Q: What does HSE06 give for C on O's site next to a vacancy of O in monoclinic ZrO2 in P21/c (charge +1, spin 1/2, on the O site with 4 Zr at a mean 2.21 Å and the O site with 3 Zr at a mean 2.09 Å, about C1 symmetry, nucleus: Zr with 6 O at 2.07 to 2.24 Å and 1 C at 2.38 Å, 2.38 Å from the atom with the most spin) (remark: this charge is never the stable one)?
A: The net f spin on the atom (in its PAW sphere) is 0.002 electrons.

Q: What does HSE06 give for the Sb$_\text{Si}$ defect in α-quartz SiO$_2$ in P3$_2$21, No. 154 (charge 0, spin 1/2, about C1 symmetry, nucleus: Sb with 4 O at 1.90 to 1.99 Å, part of the defect and with the most spin)?
A: The net f spin on the atom (in its PAW sphere) is 0.017 electrons.

Task: estimate the HSE06 result for the V$_\text{O}$ defect in ordered Hf$_{0.5}$Zr$_{0.5}$O$_2$ in Pc, No. 7 (polar orthorhombic phase, Hf and Zr in alternate (001) planes, charge +1, spin 1/2, on the O site with 1 Hf and 2 Zr at a mean 2.11 Å, about C1 symmetry, nucleus: Zr with 6 O at 2.01 to 2.25 Å, 3.94 Å from the atom with the most spin).
Answer: net f spin on the atom (in its PAW sphere) 0.001 electrons